Calculated properties

1. Ge₃SnTi₂O₉ [P4/mmm]: PBEsol electron effective mass m* 0.28 mₑ
2. ordered Ge₀.₅Si₀.₅O₂ [P2₁], -0.8% strain applied along the [001] axis: RPBE+D3 electron effective mass m* 0.63 mₑ